Calculated properties

Compound & Case & Theory & Remark & Result \\
\hline
the aqueous cleavage of the Si-N bond of Si(NH2)3-NH2 (a cluster model of silicon nitride) by water (helped by acetic acid) & 3 further explicit waters, etchant at 1 mol/L, associative path & ωB97M-V/C-PCM//B3LYP-D4 & this method missed its lab check; ωB97M-V's Si-N barriers are far below those from measured etch rates & effective activation Gibbs energy at 25 °C (maximum rise above the lowest preceding minimum, reactants included) 36.6 kJ/mol; log10(k_Eyring/s⁻¹) per bond at 25 °C with 1 mol/L etchant 6.4 \\
Si–Si bond rupture in aqueous medium with F⁻ as the etching species (silicon represented by the cluster Si(SiH3)2(OH)–SiH3) & 3 additional explicit water molecules, 1 M etchant, associative pathway, not the lowest path found & r²SCAN-D4/SMD//B3LYP-D4 & this method missed its lab check; rough, as a constrained structure stands in for a saddle & effective activation Gibbs energy at 25 °C (maximum rise above the lowest preceding minimum, reactants included) 65.0 kJ/mol \\
Si–O bond cleavage at SiF2-O in the SiF2O(SiH2O)2 ring (a cluster model of strained SiO2) by H3PO4 in aqueous solution & with 3 extra explicit water molecules and 1 M etchant, via an associative route & ωB97M-V/SMD//B3LYP-D4 & this method missed its lab check & effective activation Gibbs energy at 25 °C (maximum rise above the lowest preceding minimum, reactants included) 47.7 kJ/mol; log10(k_Eyring/s⁻¹) per bond at 25 °C with 1 mol/L etchant 4.4; Eyring log(k2/M⁻¹ s⁻¹) per bond at 25 °C and infinite dilution 4.4 \\
Ta–N bond breaking by HF(aq) aided by H3O⁺(aq) at an oxidized tantalum nitride surface (cluster model: TaO(OH)2-NHTaO(OH)2) & 3 extra explicit H2O, [preassociated etchant] = 1 M, via initial coordination of the entering group to the metal & LC-ωPBE-D3(BJ)/SMD//B3LYP-D4 & this method missed its lab check; the metal has fewer neighbors than in many solids, so may react far more easily than its film; the metal may hold too few waters; ωB97M-V's barriers on metals are below measured ones; forms with a further bridge, which can be much lower, were left out & effective activation Gibbs energy at 25 °C (maximum rise above the lowest preceding minimum, reactants included) 57.8 kJ/mol; log10 of the per-bond transition state theory rate in s⁻¹ at 25 °C with 1 M preformed etchant complex 2.7 \\
Ge-Ge scission by H2O(l) (Ge model cluster: Ge(GeH3)3-GeH3) & model with 3 extra explicit waters, reacting directly in pure water without forming an adduct & LC-ωPBE-D3(BJ)/SMD//B3LYP-D4 & this method missed its lab check; rough, as its top isn't a saddle; ωB97M-V's barriers for Ge and SiGe are far above those from measured etch rates & effective activation Gibbs energy at 25 °C (maximum rise above the lowest preceding minimum, reactants included) 199.2 kJ/mol; decadic logarithm of the Eyring–Polanyi rate per bond in s⁻¹ at 25 °C in neat water -22.1 \\
oxidation of the Si–Ge linkage in the SiGe model compound Si(GeH3)2(OH)–GeH3 with AcOOH in H2O & 3 additional explicit water molecules, 1 M etchant, stepwise oxidation & r²SCAN-D4/SMD//B3LYP-D4 & this method missed its lab check; ωB97M-V's barriers for Ge and SiGe are far above those from measured etch rates & effective activation Gibbs energy at 25 °C (maximum rise above the lowest preceding minimum, reactants included) 66.8 kJ/mol; log10(k_Eyring/s⁻¹) per bond at 25 °C with 1 mol/L etchant 1.1 \\
the aqueous cleavage of the Sn-O bond of Sn(OH)3-OSi(OH)3 (a cluster model of a silicate of Sn) by H3PO4 & 3 further explicit waters, etchant at 1 mol/L, a path on which the metal first binds the new group & ωB97M-V/C-PCM//B3LYP-D4 & this method missed its lab check; the vibrations don't confirm a saddle; the metal has fewer neighbors than in many solids, so may react far more easily than its film; the metal may hold too few waters; ωB97M-V's barriers on metals are below measured ones; forms with a further bridge, which can be much lower, were left out & effective activation Gibbs energy at 25 °C (maximum rise above the lowest preceding minimum, reactants included) 41.2 kJ/mol; log10(k_Eyring/s⁻¹) per bond at 25 °C with 1 mol/L etchant 5.6 \\
aqueous-phase hydrolysis of the Si-O linkage by H3O⁺ in the Si(OH)2F-OSiH3 cluster representing SiO2 & with 3 extra explicit water molecules and 1 M etchant, via an associative route & ωB97M-V/C-PCM//B3LYP-D4 & this method missed its lab check; probably too high, as the hydronium must stay beside the bond & effective activation Gibbs energy at 25 °C (maximum rise above the lowest preceding minimum, reactants included) 99.5 kJ/mol; log10(k_Eyring/s⁻¹) per bond at 25 °C with 1 mol/L etchant -4.6 \\
Ge–Si bond cleavage in Ge(SiH3)(OH)2-SiH3 (a cluster model of SiGe) by H3PO4 in aqueous solution & explicit solvation by 3 extra waters, 1 molar etchant, direct channel, not via an adduct & ωB97M-V/SMD//B3LYP-D4 & this method missed its lab check; ωB97M-V's barriers for Ge and SiGe are far above those from measured etch rates & effective activation Gibbs energy at 25 °C (maximum rise above the lowest preceding minimum, reactants included) 158.8 kJ/mol; log10(k_Eyring/s⁻¹) per bond at 25 °C with 1 mol/L etchant -15.0; Eyring log(k2/M⁻¹ s⁻¹) per bond at 25 °C and infinite dilution -15.0 \\
cleavage of the Si–O bond in Si(CH3)2F-OSiH3, a molecular model of low-k organosilicate glass, by aqueous HF & with 3 extra explicit water molecules and 1 M etchant, via an associative route & ωB97M-V/C-PCM//B3LYP-D4 & this method missed its lab check & effective activation Gibbs energy at 25 °C (maximum rise above the lowest preceding minimum, reactants included) 78.2 kJ/mol; log10(k_Eyring/s⁻¹) per bond at 25 °C with 1 mol/L etchant -0.9 \\
HF2⁻ attack on a Sn(OH)3-OSn(OH)3 cluster representing SnO2 with Sn–O bond rupture in aqueous medium & 3 additional explicit water molecules, 1 M etchant, pathway in which the metal first binds the incoming group & ωB97M-V/SMD//B3LYP-D4 & this method missed its lab check; the metal has fewer neighbors than in many solids, so may react far more easily than its film; the metal may hold too few waters; ωB97M-V's barriers on metals are below measured ones; forms with a further bridge, which can be much lower, were left out & effective activation Gibbs energy at 25 °C (maximum rise above the lowest preceding minimum, reactants included) 43.9 kJ/mol; log10(k_Eyring/s⁻¹) per bond at 25 °C with 1 mol/L etchant 5.1 \\
Si-Si bond cleavage in Si(SiH3)2(OH)-SiH3 (a cluster model of silicon) by HF in aqueous solution & with 2 extra explicit water molecules and 1 M etchant, via an associative route & ωB97M-V/C-PCM//B3LYP-D4 & this method missed its lab check & effective activation Gibbs energy at 25 °C (maximum rise above the lowest preceding minimum, reactants included) 120.6 kJ/mol; log10(k_Eyring/s⁻¹) per bond at 25 °C with 1 mol/L etchant -8.3 \\
aqueous wet-etch step in which two HF together break the Ge-Si bond of the SiGe model Ge(SiH3)(OH)2-SiH3 & direct mechanism with no adduct intermediate, 3 additional explicit waters, preformed etchant complex at 1 mol/L & PBE0-D3(BJ)/SMD//B3LYP-D4 & this method missed its lab check; ωB97M-V's barriers for Ge and SiGe are far above those from measured etch rates & effective activation Gibbs energy at 25 °C (maximum rise above the lowest preceding minimum, reactants included) 148.6 kJ/mol; log10 of the per-bond transition state theory rate in s⁻¹ at 25 °C with 1 M preformed etchant complex -13.2 \\
Si-Si bond-breaking attack of OH⁻(aq) on the SiF3-SiH3 cluster model of silicon & with 3 extra explicit water molecules and 1 M etchant, via an associative route & PBE0-D3(BJ)/SMD//B3LYP-D4 & this method missed its lab check & effective activation Gibbs energy at 25 °C (maximum rise above the lowest preceding minimum, reactants included) 71.6 kJ/mol; log10(k_Eyring/s⁻¹) per bond at 25 °C with 1 mol/L etchant 0.2 \\
reaction Si(OH)2F-OH + HF + H3O⁺ (Si–O cleavage, aq) & associative reaction path, 1 M etchant as a preformed complex, 3 added explicit waters & ωB97M-V/SMD//B3LYP-D4 & this method missed its lab check & effective activation Gibbs energy at 25 °C (maximum rise above the lowest preceding minimum, reactants included) 46.1 kJ/mol; log10 of the per-bond transition state theory rate in s⁻¹ at 25 °C with 1 M preformed etchant complex 4.7 \\
Si–N bond cleavage by H2O, aided by H2PO4⁻(aq), in the Si(OH)3-NHSiH3 cluster model of silicon nitride & with 3 extra explicit water molecules and 1 M etchant, via an associative route & ωB97M-V/C-PCM//B3LYP-D4 & this method missed its lab check; ωB97M-V's Si-N barriers are far below those from measured etch rates & effective activation Gibbs energy at 25 °C (maximum rise above the lowest preceding minimum, reactants included) 55.5 kJ/mol; log10(k_Eyring/s⁻¹) per bond at 25 °C with 1 mol/L etchant 3.1 \\
aqueous-phase hydrolysis of the Ga-P linkage by H3O⁺ in the Ga(OH)2(H2O)-PH2 cluster representing GaP & 1 further explicit water, etchant at 1 mol/L, hydrolysis & ωB97M-V/C-PCM//B3LYP-D4 & this method missed its lab check; the metal has fewer neighbors than in many solids, so may react far more easily than its film; the metal may hold too few waters; with so few waters the separated reactants lie too high, so the etchant seems too reactive; ωB97M-V's barriers on metals are below measured ones & effective activation Gibbs energy at 25 °C (maximum rise above the lowest preceding minimum, reactants included) 68.6 kJ/mol; log10(k_Eyring/s⁻¹) per bond at 25 °C with 1 mol/L etchant 0.8 \\
oxidation of the Si–Ge linkage in the SiGe model compound Si(SiH3)2(OH)–GeH3 with AcOOH in H2O & 3 additional explicit water molecules, 1 M etchant, stepwise oxidation & ωB97M-V/C-PCM//B3LYP-D4 & this method missed its lab check; ωB97M-V's barriers for Ge and SiGe are far above those from measured etch rates & effective activation Gibbs energy at 25 °C (maximum rise above the lowest preceding minimum, reactants included) 95.1 kJ/mol; log10(k_Eyring/s⁻¹) per bond at 25 °C with 1 mol/L etchant -3.9 \\
splitting of the silicon–hydrogen bond of SiH(SiH3)2–H (a cluster mimicking silicon) by the F⁻ anion in water & with 2 extra explicit water molecules and 1 M etchant, via an associative route & ωB97M-V/C-PCM//B3LYP-D4 & this method missed its lab check & effective activation Gibbs energy at 25 °C (maximum rise above the lowest preceding minimum, reactants included) 115.3 kJ/mol; log10(k_Eyring/s⁻¹) per bond at 25 °C with 1 mol/L etchant -7.4 \\
Si–N bond rupture upon HF attack on the silicon nitride model compound Si(NHSiH3)(NH2)2-NH2 in aqueous media & with 3 extra explicit water molecules and 1 M etchant, via an associative route & DLPNO-CCSD(T)/CBS//B3LYP-D4 plus ωB97M-V/SMD solvation & this method missed its lab check; ωB97M-V's Si-N barriers are far below those from measured etch rates & effective activation Gibbs energy at 25 °C (maximum rise above the lowest preceding minimum, reactants included) 16.1 kJ/mol; log10(k_Eyring/s⁻¹) per bond at 25 °C with 1 mol/L etchant 10.0 \\
the aqueous cleavage of the Si-O bond of Si(OH)3-OAl(OH)2(H2O) (a cluster model of a silicate of Al) by HF with H3O⁺ & 3 further explicit waters, etchant at 1 mol/L, its parts already together, an alternative to the lowest path found, associative path & LC-ωPBE-D3(BJ)/SMD//B3LYP-D4 & this method missed its lab check; the metal has fewer neighbors than in many solids, so may react far more easily than its film; the metal may hold too few waters; forms with a further bridge, which can be much lower, were left out & effective activation Gibbs energy at 25 °C (maximum rise above the lowest preceding minimum, reactants included) 61.7 kJ/mol \\
rupture of the Ge–O linkage of Ge(OH)3-OH by the F⁻ anion with water as solvent & 3 additional explicit water molecules, 1 M etchant, associative pathway, not the lowest path found & DLPNO-CCSD(T)/CBS//B3LYP-D4 plus ωB97M-V/SMD solvation & this method missed its lab check & effective activation Gibbs energy at 25 °C (maximum rise above the lowest preceding minimum, reactants included) 78.5 kJ/mol \\
aqueous Si etch reaction in which HF aided by acetic acid cleaves the Si-Si bond of the model cluster Si(SiH3)(OH)2-SiH3 & associative reaction path, 1 M etchant as a preformed complex, 3 added explicit waters & ωB97M-V/C-PCM//B3LYP-D4 & this method missed its lab check & effective activation Gibbs energy at 25 °C (maximum rise above the lowest preceding minimum, reactants included) 80.4 kJ/mol; log10 of the per-bond transition state theory rate in s⁻¹ at 25 °C with 1 M preformed etchant complex -1.3 \\
aqueous cleavage of the Ti-N bond of Ti(OH)3-NHTi(OH)3 (a cluster model of the oxidised surface of a nitride of Ti) by water (helped by NH3) & hydrolytic pathway, 1 M etchant, 3 added explicit waters & ωB97M-V/C-PCM//B3LYP-D4 & this method missed its lab check; the metal has fewer neighbors than in many solids, so may react far more easily than its film; the metal may hold too few waters; ωB97M-V's barriers on metals are below measured ones; forms with a further bridge, which can be much lower, were left out & effective activation Gibbs energy at 25 °C (maximum rise above the lowest preceding minimum, reactants included) 27.5 kJ/mol; log10(k_Eyring/s⁻¹) per bond at 25 °C with 1 mol/L etchant 8.0 \\